First-principles data

formula, symmetry, system, theory, remark, ΔE_f(q = +1) with the Fermi energy at the VBM [eV], ΔE_f(q = 0) with the Fermi energy at the VBM [eV], ΔE_f(q = -1) with the Fermi energy at the VBM [eV], E_form (E_F at midgap) [eV]
zincblende boron phosphide, F-43m, "fluorine dopant on a phosphorus site, in the growth that favours it most, with chemical potentials relative to the elements of -3.91 eV for F and -0.7 eV for P", r2SCAN with HSE06 band edges, not checked against measurements, 4.18, 5.02, 6.75, 5.02